compound	space group	system	theory	result
1T-platinum(IV) selenide	P$\bar{3}$m1, #164	Sc-on-Pt substitution (ScPt), 1 in 9	rVV10	electronic DOS in a window of about ±0.4 eV centered on the Fermi energy 0.272 states/eV per atom
hexagonal Sc$_{2}$CoAl$_{3}$	P6$_{3}$/mmc, #194	-	HSE	electronic DOS in a window of about ±0.4 eV centered on the Fermi energy 0.372 states/eV per atom
PtCuAl4	C2/m	neutral Pt-on-Al antisite (next to 1 Cu and 3 Pt), 36-atom cell	GGA-PBEsol	electronic DOS in a window of about ±0.4 eV centered on the Fermi energy 0.357 states/eV per atom
Au4Ga3Sn3	P3m1	neutral Sn vacancy (site 3 of 3), 40-atom cell	r²SCAN	electronic DOS in a window of about ±0.4 eV centered on the Fermi energy 0.335 states/eV per atom
monoclinic Co$_{5}$Pt$_{7}$	Cm, #8	Ni-on-Co substitution (NiCo) (site 4 of 5), 1 in 15	LDA	electronic DOS in a window of about ±0.4 eV centered on the Fermi energy 1.227 states/eV per atom; spin polarization near the Fermi level -41.59 %; net magnetic moment of the simulation cell (spin only) 31.87 μB; maximum atom-resolved spin moment 1.818 μB
orthorhombic Sr$_{5}$In$_{3}$	Fmmm, #69	-	N12	electronic DOS in a window of about ±0.4 eV centered on the Fermi energy 1.051 states/eV per atom
orthorhombic YIr$_{2}$Si$_{2}$	Cmme, #67	Ta-on-Y substitution (TaY), 1 in 6	r²SCAN	electronic DOS in a window of about ±0.4 eV centered on the Fermi energy 0.402 states/eV per atom
trigonal NbTi$_{5}$C$_{6}$	P$\bar{3}$m1, #164	W-on-Ti substitution (WTi) (site 1 of 3), 1 in 20	vdW-DF	electronic DOS in a window of about ±0.4 eV centered on the Fermi energy 0.261 states/eV per atom
cubic La$_{12}$Pd$_{25}$PtZn$_{8}$	Pm$\bar{3}$m, #221	-	HISS	electronic DOS in a window of about ±0.4 eV centered on the Fermi energy 0.314 states/eV per atom
orthorhombic Ti$_{2}$Fe$_{4}$AlGa	Pmma, #51	-	LDA (VWN)	electronic DOS in a window of about ±0.4 eV centered on the Fermi energy 1.058 states/eV per atom; spin polarization near the Fermi level -25.88 %; maximum atom-resolved spin moment 0.601 μB
trigonal PdAuSnBi	P3m1, #156	-	BEEF-vdW	electronic DOS in a window of about ±0.4 eV centered on the Fermi energy 0.452 states/eV per atom
orthorhombic LaNi$_{2}$In	Pmma, #51	Hg-on-In substitution (HgIn), 1 in 8	r²SCAN	electronic DOS in a window of about ±0.4 eV centered on the Fermi energy 0.655 states/eV per atom
monoclinic Y$_{4}$SnSbSe$_{2}$	P2/m, #10	-	GGA-PBEsol	electronic DOS in a window of about ±0.4 eV centered on the Fermi energy 0.320 states/eV per atom; Voigt–Reuss–Hill shear modulus 39.92 GPa; VRH-averaged elastic modulus E 100.5 GPa; VRH Poisson's ratio 0.259; polycrystalline longitudinal sound velocity 4.511 km s⁻¹; polycrystalline transverse sound velocity 2.574 km s⁻¹
tetragonal WCoGe$_{2}$Si$_{2}$	P4/mmm, #123	neutral Ge vacancy (VGe), 24-atom cell	r2SCAN+SOC	electronic DOS in a window of about ±0.4 eV centered on the Fermi energy 0.278 states/eV per atom
monoclinic TiVW$_{4}$N$_{6}$	Pm, #6	neutral N vacancy (Vac$_{N}$) (site 1 of 6), 24-atom cell	HSE	electronic DOS in a window of about ±0.4 eV centered on the Fermi energy 0.204 states/eV per atom
rhombohedral Zr$_{6}$CO	R32, #155	neutral native C interstitial (C$_{i}$), 32-atom cell	GAM	electronic DOS in a window of about ±0.4 eV centered on the Fermi energy 0.788 states/eV per atom